Computed values

| Compound | System | Method | Remark | Result |
|---|---|---|---|---|
| 4H-silicon carbide | phosphorus–phosphorus defect pair (P_C–P_Si), hexagonal C site plus cubic (k) Si site, M(q = +1) = 1 μ_B, M(q = 0) = 0 μ_B | DD-r2SCAN | one charge is never the lowest (negative U); such barriers missed their lab check, and real ones can be far lower | Marcus barrier for conduction-band electron capture by the +1 charge state 0.00 eV; Marcus barrier for hole capture in charge state 0 1.23 eV |
| rutile (titanium dioxide) | yttrium dopant on a titanium site, M_tot = 1 μ_B at q = 0, M_tot = 0 μ_B at q = -1 | DD-r2SCAN | depends on the cell's size; from an extrapolated curve; such barriers missed their lab check, and real ones can be far lower | Marcus barrier for conduction-band electron capture by the 0 charge state 0.70 eV |
| silicon | indium–nickel defect pair (In_Si–Ni_i), M_tot = 0 μ_B at q = +1, M_tot = 1 μ_B at q = 0 | HSE06 | such barriers missed their lab check, and real ones can be far lower | Marcus barrier for conduction-band electron capture by the +1 charge state 1.93 eV; Eb,p (classical, CC diagram, q = 0 before capture) 0.00 eV; Marcus barrier for hole capture in charge state 0 0.00 eV |